With HSE06 hybrid DFT, we obtain for an O vacancy with added N near the interface of amorphous Al2O3 on amorphous InGaZnO4 (5.1 Å into the amorphous Al2O3 from interface 1) (remark: one site in one model) a net spin polarization N↑ − N↓ in charge state -1 of 0.00 Bohr magnetons, a minimum bond length at the N atom (N–Al bond), charge state -1 of 1.83 angstrom and an IAO charge of the N atom, charge state -1 of -1.12 e. Calculations on a shorted capacitor of polar (Pca21) Hf0.5Zr0.5O2 (111) between Pd(111) electrodes (6 cation planes thick, ordered alloy, fcc Pd strained to fit the film, abrupt single-domain model, polarization counted from cubic fluorite) with TASK on r²SCAN+rVV10 geometries (remark: the same calculation in r2SCAN+rVV10 missed its lab check; includes any change in the interface's bonding) yield a Φn(P away from electrode) − Φn(P toward electrode) of 0.18 eV. Calculations on the (111) surface of NiAl (space group Pm-3m) (16.5 Å slab, relaxed in the 1×1 cell, cut between atomic planes 0.83 Å apart, with Ni outermost on one side and Al on the other, on the side cut with Al outermost, for the Al atom 1.50 Å below the outermost atom) with r2SCAN meta-GGA yield an outward displacement from the ideal bulk position of 0.10 angstrom, a displacement parallel to the surface from the ideal bulk site of 0.00 angstrom, a q_Bader of 1.79 e and a shortest Al-Ni interatomic distance of 2.428 angstrom. Calculations on tungsten at the aluminum position (W_Al) in ordered Sc0.125Al0.875N (space group Cm) (chemically ordered alloy, 2a site, 4 N neighbors, mean bond length 1.91 Å) with DD-RSH-CAM yield a highest thermodynamically stable charge state of 3 e and a lowest stable charge state of -2 e. Calculations on an O atom (neighbours Ga at 1.87 Å (which has 5 O), In at 2.05 Å (5 O), In at 2.14 Å (6 O); 1.94 Å from the defect) at an O vacancy (charge +2; the missing O was bonded to 3 In; nearest metals In at 2.3 Å, In at 2.5 Å, In at 2.7 Å, In at 3.2 Å and Ga at 3.5 Å) in a-InGaZnO4 (cooling rate 270 K/ps) with LAK on r²SCAN geometries (remark: such values missed their lab check; a learned potential made the glass) yield an oxygen-17 quadrupolar coupling C_Q of -4.58 MHz and an electric field gradient asymmetry parameter of 0.69. Calculations on an O atom (bonded to 2 In and 2 Zn; 3.56 Å from the defect) at an O vacancy holding two H (charge 0; as two H on metals; the missing O was bonded to 2 In, 1 Ga and 1 Zn; nearest metals Zn at 1.9 Å, In at 2.2 Å, Ga at 2.3 Å, In at 2.6 Å and Zn at 3.1 Å) in amorphous In-Ga-Zn oxide (In:Ga:Zn = 2:1:2) with HSE06 on r²SCAN geometries (remark: such values missed their lab check; a learned potential made the glass; includes a lasting rearrangement of the glass) yield an oxygen-17 quadrupolar coupling C_Q of -1.08 MHz. Calculations on W-doped 180° (010) domain wall (W on the Hf site) in the polar orthorhombic Pca2_1 phase of Hf0.5Zr0.5O2 (wall preserving the tetragonal pattern and polar-layer registry, alternating cation layers stacked along c, defect of charge +2 at (0, 0, 0) in the nonpolar parent cell, one per 53 Å² of wall, oxygen shifting only within its metal tetrahedron as the wall advances) with HSE06 on r²SCAN+rVV10 geometries (remark: not checked against measurements) yield a domain-wall propagation barrier in the absence of the defect, at equal wall area of 0.145 eV. With r²SCAN+rVV10, we obtain for the reaction Ru(EtCp)2 → C14H17Ru* + H* (by C-H scission; Ru(EtCp)2 = bis(ethylcyclopentadienyl)ruthenium) at a full inhibitor layer of (dimethylamino)trimethylsilane (bound by SiMe3(NMe2) → SiC5H14N* + ½ H2; 2.0 per nm²), less one molecule per cell, on bare tungsten(110) (cell footprint 1.48 nm²) (remark: not checked against measurements; other bonds change too) a saddle-point energy relative to the isolated reactants of -3.53 eV, a transition-state energy difference between the inhibited and uninhibited surfaces (inhibited − uninhibited, each at its best site) of 0.49 eV and a ΔE_rxn (separated reactants → adsorbed products) of -4.55 eV. With ωB97M-V/SMD//B3LYP-D4, we obtain for the reaction of Si(OH)3-NHSiH3 (Si3N4 cluster model) with two HF in water to break the Si–N bond (associative mechanism, 3 additional explicit waters, preformed etchant complex at 1 mol/L) (remark: this method missed its lab check; ωB97M-V's Si-N barriers are far below those from measured etch rates) an electronic part (gas phase) of the Gibbs activation barrier at 25 °C of -30.3 kJ/mol, an implicit solvation term in ΔG‡ (25 °C) of -7.3 kJ/mol, a contribution of the zero-point energy change to the free energy of activation at 25 °C of 13.9 kJ/mol, a thermal enthalpy term in the activation free energy at 25 °C of -2.3 kJ/mol and an activation entropy term −TΔS‡ at 25 °C of 58.3 kJ/mol. With HSE06 hybrid DFT, we obtain for HfRhSi (space group Pnma) (DFT-r2SCAN optimised structure, b0 < a0 < c0) an average carrier speed at the Fermi level of 3.48 ×10⁵ m/s. With RPBE, we obtain for pseudomorphic Ir on Cu(111) (remark: the same calculation in r2SCAN+rVV10 missed its lab check on wetting) an energy cost per film atom of growing monolayer 1 from strain-free bulk metal (negative when wetting is favoured) of 0.36 eV, a difference in surface energy between the 1 ML-covered and clean substrate, film atoms referenced to the bulk metal of 0.99 J m-2, an adsorption energy per atom of the first monolayer, free-atom reference (positive = exothermic) of 6.17 eV and an energy cost per atom of placing the first monolayer in the second layer, with the substrate's top layer above it of 0.03 eV. With ωB97X-D3(BJ), we obtain for gaseous InH(OH2) (name: aquahydridoindium) a Hirshfeld atomic charge of In of 0.17 e, a Hirshfeld charge on the terminal H atom bonded to the central In of -0.24 e and a Hirshfeld charge on the aqua ligand of 0.08 e.